crystal & case & theory & remark & result \\
\hline
α-In2Se3 homobilayer in the AcBbA BcCaB configuration with both tetrahedrally coordinated sides at the interface & out-of-plane pressure of 1 GPa, stacking labeled bottom to top, anions in uppercase & optB86b-vdW & not checked against measurements; a layer's own planes slip at some shifts, so it may keep its form only by symmetry; sensitive to the choice of valence shells & spacing of the atomic planes bounding the van der Waals gap 2.849 angstrom \\
parallel-stacked bilayer MoS2 in AbA BcB registry & biaxially strained by +4%, stacking written from the bottom layer up, anion sites capitalized & DFT (LDA) & not checked against measurements & spacing of the atomic planes bounding the van der Waals gap 2.815 angstrom; potential step (top vacuum minus bottom vacuum) -101.5 mV; rigid-layer shear (C) mode frequency 26.9 cm⁻¹; interlayer breathing mode of rigid layers 40.6 cm⁻¹; VB splitting at K (top two bands) 112 meV; atom-averaged electrostatic potential of the upper layer minus that of the lower layer -100.3 mV \\
antiparallel HfSe2 homobilayer with the stacking sequence AbC AcB & out-of-plane pressure of 8 GPa, stacking labeled bottom to top, anions in uppercase & DFT (LDA) & not checked against measurements & spacing of the atomic planes bounding the van der Waals gap 2.503 angstrom; potential step (top vacuum minus bottom vacuum) 125.2 mV; rigid-layer shear (C) mode frequency 24.8 cm⁻¹; interlayer breathing mode of rigid layers 59.1 cm⁻¹; atom-averaged electrostatic potential of the upper layer minus that of the lower layer 91.2 mV \\
parallel-stacked bilayer WSe2 in AbA BcB registry & out-of-plane pressure of 8 GPa, stacking labeled bottom to top, anions in uppercase & r²SCAN+rVV10 & not checked against measurements & spacing of the atomic planes bounding the van der Waals gap 2.736 angstrom; potential step (top vacuum minus bottom vacuum) -128.6 mV; rigid-layer shear (C) mode frequency 27.7 cm⁻¹; interlayer breathing mode of rigid layers 50.1 cm⁻¹; VB splitting at K (top two bands) 158 meV; atom-averaged electrostatic potential of the upper layer minus that of the lower layer -125.3 mV \\
parallel-stacked bilayer MoSe2 in AbA BcB registry & biaxially strained by +4%, stacking written from the bottom layer up, anion sites capitalized & optB86b-vdW & not checked against measurements; sensitive to the choice of valence shells & spacing of the atomic planes bounding the van der Waals gap 3.087 angstrom \\
parallel-stacked bilayer WS2 in AbA BcB registry & biaxially strained by -1%, stacking written from the bottom layer up, anion sites capitalized & rev-vdW-DF2 & not checked against measurements; sensitive to the choice of valence shells & spacing of the atomic planes bounding the van der Waals gap 3.064 angstrom \\
an antiparallel bilayer of SnSe2 in AbC AcB stacking & under a vertical pressure of 8 GPa, sites lettered from the bottom, anions in capitals & r²SCAN+rVV10 & not checked against measurements & spacing of the atomic planes bounding the van der Waals gap 2.410 angstrom; potential step (top vacuum minus bottom vacuum) 80.2 mV; rigid-layer shear (C) mode frequency 35.1 cm⁻¹; interlayer breathing mode of rigid layers 57.9 cm⁻¹; atom-averaged electrostatic potential of the upper layer minus that of the lower layer 82.4 mV; electron transfer from the bottom layer to the top layer -3.25 ×10¹² cm⁻² \\
antiparallel ZrSe2 homobilayer with the stacking sequence AbC AcB & biaxially strained by +2%, stacking written from the bottom layer up, anion sites capitalized & optB86b-vdW & not checked against measurements; sensitive to the choice of valence shells & spacing of the atomic planes bounding the van der Waals gap 3.076 angstrom \\
AcBbA BcCaB-stacked bilayer Ga2S3 (α-In2Se3 structure) with the tetrahedral sides facing each other & stacking written from the bottom layer up, anion sites capitalized & optB86b-vdW & not checked against measurements; sensitive to the choice of valence shells & spacing of the atomic planes bounding the van der Waals gap 3.124 angstrom \\
antiparallel PtSe2 homobilayer with the stacking sequence AbC AcB & biaxially strained by +2%, stacking written from the bottom layer up, anion sites capitalized & DFT (LDA) & not checked against measurements & spacing of the atomic planes bounding the van der Waals gap 2.593 angstrom; potential step (top vacuum minus bottom vacuum) 104.9 mV; rigid-layer shear (C) mode frequency 20.2 cm⁻¹; interlayer breathing mode of rigid layers 33.7 cm⁻¹; atom-averaged electrostatic potential of the upper layer minus that of the lower layer 90.4 mV \\
a parallel bilayer of BN in Ab Bc stacking & under a vertical pressure of 4 GPa, sites lettered from the bottom, anions in capitals & DFT (LDA) & not checked against measurements & spacing of the atomic planes bounding the van der Waals gap 2.969 angstrom; potential step (top vacuum minus bottom vacuum) 276.3 mV; rigid-layer shear (C) mode frequency 54.6 cm⁻¹; interlayer breathing mode of rigid layers 134.3 cm⁻¹; atom-averaged electrostatic potential of the upper layer minus that of the lower layer 268.2 mV \\
two-layer vdW heterostructure stacked AbA BcB with WSe2 beneath WSSe (Se-W-S from the bottom) & site letters run upward, cations lowercase and anions uppercase, layers constrained to equal in-plane lattice constants & rev-vdW-DF2 & not checked against measurements; sensitive to the choice of valence shells & spacing of the atomic planes bounding the van der Waals gap 3.211 angstrom \\